When HfGe5N4O6 (space group Cm) is calculated with PBEsol, the highest zone-centre vibration of the computed cell is 819.6 cm⁻¹.
We ran HSE06 on a (11-20)-oriented surface of ordered Sc0.5Al0.5N (space group P3m1) (10.0 Å film) and found that its computed band gap is 3.16 eV.